First-principles data

V7Rh (space group #229) was studied in PET-OMAD-S (machine-learned potential), where its bulk modulus equals 192 GPa. Within LAK, YNbNi2Sn2 (space group #160) is found to have a hole mass (harmonic mean over directions) of 0.792 m_e. AlB2 (space group P6/mmm) was studied in vdW-DF2, where its density of states within about 0.2 eV of the Fermi level equals 0.133 states/eV per atom. MgPb3Sn2S6 (space group #156) (under biaxial strain of -1.5% in the (0001) plane) was studied in HSE06 (remark: doubtful: the gap is so narrow that the bands may be crossed or inverted), where its calculated smallest direct gap equals 0.515 eV. Within HSE06, hexagonal zinc telluride (space group #186) (-2.4% biaxial strain in (10-10), no Poisson relaxation) is found to have a mean distance to the nearest neighbour of 2.614 Å, a shortest distance from Te to its first shell of neighbours of 2.614 Å and a longest distance from Te to its first shell of neighbours of 2.625 Å. Within HSE06, Ir4Pt6Ni2CuAu3 (space group #1) (at the lattice parameters of Co4Pt6Ni2CuAu3) is found to have a calculated band gap of 0.00 eV. Within MS0, TaPt2Al3 (space group #123) (at the lattice parameters of TaCo2Al3) is found to have a density of states within about 0.2 eV of the Fermi level of 0.380 states/eV per atom. Within BEEF-vdW, WSn2S4Se2 (space group #156) (at the lattice parameters of WV2S4Se2) is found to have a density of states within about 0.2 eV of the Fermi level of 0.220 states/eV per atom. Within PET-OMat-S (machine-learned potential), V2MoSn (space group Ama2) (+1.5% biaxial strain in the (010) plane) is found to have an energy relative to the unstrained cell of 5.386 meV/atom and a mean in-plane stress, positive in tension of 3.706 GPa. Within PET-OMat-S (machine-learned potential), In3GaAs2Sb2 (space group #25) (under biaxial strain of +3% in the (001) plane) is found to have an energy relative to the unstrained cell of 10.10 meV/atom and a mean in-plane stress, positive in tension of 1.671 GPa. MoCoGe (space group #62) was studied in PET-MAD-S 1.6 (machine-learned potential), where its volume equals 13.1 Å³ per atom. Within SOGGA, SrCd2Hg6 (space group #71) (remark: doubtful: it includes the strain energy of another functional's geometry) is found to have an energy of formation of -0.19 eV per atom. Within r2SCAN, Ga2Ti2O7 (space group #12) is found to have a mean electron mass of 1.36 electron masses. Within vdW-DF3-opt2, Ti2Sn2S7Se (space group #156) (remark: doubtful: it includes the strain energy of another functional's geometry) is found to have an energy of formation of -0.93 eV per atom. KAgC2N2 (space group #166) (under uniaxial strain of -1% in the [1-100] direction) was studied in DD-RSH-CAM, where its calculated smallest direct gap equals 7.269 eV. KLi2AcBi2 (space group #164) was studied in HSE12s, where its calculated smallest direct gap equals 1.316 eV. Within PET-OMAD-S (machine-learned potential), Ga3Al3P4Sb2 (space group #156) is found to have a volume of 22.9 Å³ per atom. Within HLE16, KAuSe2O8 (space group P-1) (on the lattice of KAuS2O8) is found to have a hole mass (harmonic mean over directions) of 2.881 m_e. Within PBEsol, CuAg5As2S8 (space group #5) (under 1 GPa pressure) is found to have a volume of 20.8 Å³ per atom. Within revTPSS, KLaTi2O6 (space group #123) is found to have a volume of 12.1 Å³ per atom. nickel tungsten oxide (space group #13) was studied in HLE17, where its net moment equals 0.33 μB per atom. CdZnO2 (space group #141) (under 5 GPa pressure) was studied in r2SCAN, where its lattice constant a equals 4.528 Å, its lattice constant c equals 8.774 Å, its density equals 7.745 g/cm³, its mean distance to the nearest neighbour equals 2.082 Å, its shortest distance from O to its first shell of neighbours equals 2.019 Å and its longest distance from O to its first shell of neighbours equals 2.368 Å. Ru3Ir4Co (space group #38) was studied in r2SCAN, where its energy of formation equals 0.05 eV per atom. Within PBEsol, stannite Cu2ZnGeS4 (space group I-42m) is found to have a mean electron mass of 0.10 electron masses.